DFT results

crystal & symmetry & system & method & remark & result & experiment \\
\hline
TaVSi$_2$AsP & #99 & - & HSE & - & density of states within about 0.4 eV of the Fermi level 0.165 states/eV per atom; energy of mixing from TaVSi2As2 and TaVSi2P2 in the P4mm structure 29.57 meV/atom & - \\
Cu2SiS3 & Cm & Cl substituting for S (next to 3 Cu and 1 Si), 1 in 18 & MS1 & - & net spin moment of the cell 0.999 μB; largest spin moment on one atom 0.191 μB & - \\
V$_3$W & #225 & neutral vanadium-on-tungsten antisite defect, 32 atoms/cell & r²SCAN & doubtful: the average over energy may be far from the value at the Fermi level itself, and can even change the other way & density of states within about 0.4 eV of the Fermi level 1.359 states/eV per atom & - \\
Y$_3$N$_2$ & #166 & neutral N$_{i}$ center, 35 atoms/cell & r2SCAN-L & - & density of states within about 0.4 eV of the Fermi level 0.524 states/eV per atom & - \\
FeNiGe & #189 & - & HSE & doubtful: it includes the strain energy of another functional's geometry & formation energy -0.18 eV per atom & - \\
La$_8$As$_3$PS$_4$ & #166 & neutral H$_{i}$ center, 32 atoms/cell & GGA-PBEsol & - & density of states within about 0.4 eV of the Fermi level 0.366 states/eV per atom & - \\
Pt$_5$Ag$_3$ & #8 & - & vdW-DF & - & density of states within about 0.4 eV of the Fermi level 0.755 states/eV per atom & - \\
TiTaCo$_2$Al$_4$ & #25 & Mo$_{Ta}$ center, on 1 of 4 sublattice sites & PET-OMat-S (machine-learned potential) & - & substitution energy -0.17 eV & - \\
YInSe$_3$ & #161 & (11-20) facet, 14.1-Å-thick slab & HSE & - & calculated smallest direct gap 1.707 eV & - \\
NiAl$_2$O$_4$ & #141 & In$_{Al}$ center, on 1 of 8 sublattice sites & PBEsol+DMFT & - & largest lasting moment of a d shell in the paramagnet 1.922 μB; largest instantaneous moment of a d shell 1.944 μB & - \\
Ge8SnSe7 & Pm & middle pair & SCAN+rVV10 & doubtful: it includes the strain energy of another functional's geometry & interaction energy of the pair (negative for attraction) -0.882 eV & - \\
IrSn$_2$ & #225 & - & GGA-PBEsol & - & calculated band gap 0.00 eV & band gap = 0 eV (a metal, no gap) \\
Mg$_2$Zn$_3$S$_5$ & #119 & (100) facet, 7.7-Å-thick slab & GGA-PBEsol & - & calculated smallest direct gap 2.689 eV & - \\
Au$_2$Cu$_8$Ge & #12 & - & GGA-PBEsol & - & calculated band gap 0.00 eV & - \\
Ca$_3$PdAl$_3$Ge$_2$ & #189 & (10-10) facet, 6.0-Å-thick slab & GGA-PBEsol & - & surface energy 1.21 J/m² & - \\
Na3MoO3F3 & R3 & neutral Na vacancy (site 3 of 3), 30-atom cell & r2SCAN+D3(BJ)-ATM & - & net spin moment of the cell 1 μB; largest spin moment on one atom 0.259 μB & - \\